One F atom captured by the Mo monovacancy in Mo₃Si in Pm-3n (F coordinated by 3 Mo and 3 Si) was studied in DFT (r2SCAN), where its minimum F-Mo distance equals 2.12 Å, its minimum F-Si distance equals 2.49 Å and its F–vacancy distance (vacancy on the nearest ideal Mo site) equals 0.89 Å.
the gas-phase reaction Mg(MeCp)2 → Mg(MeCp) + MeCp was studied in PBE0-D3(BJ), where its closest Mg···C distance to the leaving ligand in the undissociated reactant equals 2.310 Å, its longest magnesium-carbon distance to the departing ligand in the reactant equals 2.336 Å, its total bond order to the leaving ligand (Wiberg-Mayer analysis) equals 0.30, its QTAIM charge of the leaving ligand in the reactant equals -0.85 e and its electronic dissociation energy to frozen fragments equals 347 kJ/mol.
Within r2SCAN+rVV10, the reaction PH3 → PH2* + H* (opening one of the surface's Si-Si bonds) on (110) face of silicon in which every outermost atom carries one hydrogen atom (1.25 nm² of surface per supercell) is found to have a P-Si distance of the bond formed in the reaction, in the product geometry of 2.27 Å and a H-Si distance of the bond formed in the reaction, in the product geometry of 1.49 Å.
Within PBE0-D3(BJ) on r2SCAN+rVV10 geometries, the reaction Si-C + CH3OH → Si-OCH3 + H-C of one molecule with one Si-C bond in hydrogenated amorphous silicon carbonitride (a-SiCN:H, 39 at.% H, Si₃₆N₂₂C₂₈H₅₄ cell) (scission of a representative 1.9 Å bond, with 1 N and 3 C around the attacked silicon and 1 H and 3 Si around the leaving carbon, whose other bonds lie 104°, 110° and 121° from it) (remark: barely checked against measurements; the glass is a bond-switching model; probably about 0.2 eV too low, to judge by coupled cluster on molecules) is found to have a transition-state energy relative to the gas-phase molecule and pristine glass of 2.70 eV and a barrier height from the molecule's lowest-energy configuration adjacent to the bond of 3.23 eV.
Within RPBE//rev-vdW-DF2, scission of surface-bound Ni(PF₃)₄ into surface-bound Ni(PF₃)₃ and PF₃ on the Al/Ni termination of NiAl(110) (remark: the reactant is unbound in this method, so this means little) is found to have an intrinsic activation energy of the surface step, from the adsorbed reactant of 1.47 eV.
Within LDA on r2SCAN geometries, the extrinsic-type stacking fault on the (111) plane of GaSb in F-43m (remark: not checked against measurements) is found to have a fault energy per unit area of 44.4 mJ/m².
Within scalar-relativistic LDA, a pair of neutral Xe and Pb atoms in vacuum (lowest-lying state found, measured from the free-atom dissociation limit) (remark: not checked against measurements; lacks spin-orbit coupling, which matters here) is found to have an interatomic potential energy U(r) at r = 3.25 Å of -0.325 eV.
The reaction Si-O + H2 → Si-H + H-O of one molecule with one Si-O bond in a-SiOCN containing 11 at.% H (Si₄₀O₄₀N₁₈C₁₀H₁₄ cell) (one bond chosen as representative, 1.62 Å long, coordination 3 O + 1 N at the attacked Si and 2 Si at the leaving O, angle at that O 120°) was studied in PBE0-D3(BJ) on r2SCAN+rVV10 geometries (remark: the same calculation in r2SCAN+rVV10 missed its lab check on reaction energies; the glass is a bond-switching model; the attacked bond doesn't fully break), where its energy change on reaction, starting from the free gas and the gas-free glass (negative when favoured) equals 1.49 eV.
Within r2SCAN-D4//ωB97X-D3(BJ), gaseous LaCl2(NCO) (name: dichloro(isocyanato)lanthanum) (remark: not checked against measurements) is found to have an IE_v of 9.93 eV, an adiabatic ionization energy of 9.57 eV, an electron affinity at the fixed neutral geometry of 1.46 eV, an electron affinity (adiabatic) of 1.53 eV and a vertical electron detachment energy of the anion of 1.70 eV.
the reaction MoO₂(CH₃)F* + H* → MoO₂F* + CH₄* on the Mo(110) surface was studied in RPBE//rev-vdW-DF2 (remark: the saddle is only one stage's, and another may be higher; DFT didn't follow the whole path), where its E_act vs. separately adsorbed reactants equals 0.54 eV.
Within ωB97X-D3(BJ), gaseous CrO2Cl⁺ (singlet, cation of: chlorodioxochromium) is found to have an E_ZPE of 0.239 eV.
Within DFT-PBEsol, Zn/Nb co-substituted wurtzite GaN with cation-site fractions of 25% Zn and 12.5% Nb (single-domain, fully relaxed Ga₃₀Zn₁₂Nb₆N₄₈ supercell, one special quasi-random structure) (remark: the same calculation in r2SCAN+rVV10 missed its lab check) is found to have a d33 of 5.5 pm/V, a d31 of -2.4 pm/V, a d15 of -3.0 pm/V and a d33,f (clamped film, along c) of 3.80 pm/V.
As replacing O in alpha-quartz O₂Si (most favourable atomic arrangement for each defect charge) was studied in DFT (r2SCAN) (remark: not checked against measurements), where its lowest principal value of the elastic dipole tensor for q = -1, E_F = E_VBM (positive = expansive) equals 3.9 eV, its middle eigenvalue of the elastic dipole tensor, charge state -1, E_F at the valence band maximum (positive for lattice expansion) equals 7.0 eV and its highest principal component of the elastic dipole tensor, P_max (charge state -1, Fermi level at the valence band maximum, positive for expansion of the host) equals 14.9 eV.
Within RPBE//r2SCAN+rVV10, gaseous GaF(C2H5)2 (remark: only r2SCAN+rVV10 has a lab check's verdict) is found to have an E_dim per dimer (negative = bound) of -0.96 eV.
A Cl atom (in Cl4MoO; bonded to Mo, and to Hf of the surface) of reacted MoOCl4 (split into Cl3MoO (on O) and Cl (on Hf)) on amorphous HfO2 with 6.7 OH per nm² (coverage 0.84 per nm²) was studied in r2SCAN+rVV10 (remark: one small patch, and a learned potential made the glass; other products may be lower), where its chlorine–molybdenum bond length equals 2.91 Å, its d(Cl–Hf_surf) equals 2.55 Å and its vertical distance above the highest heavy atom of the adsorbate-free surface equals 0.9 Å.
Within HSE06 ΔSCF on r2SCAN+rVV10 geometries, a C atom (in C5H7O2; bonded to H and 2 C) of reacted acetylacetone (enol) (split into C5H7O2 (on Mg) and H (on O)) on clean (100)-oriented MgO surface (surface concentration Γ = 0.71 nm⁻²) (remark: not checked against measurements; other products may be lower) is found to have a C 1s binding energy shift relative to C bonded to H and 2 C in gas-phase acetylacetone of -1.82 eV.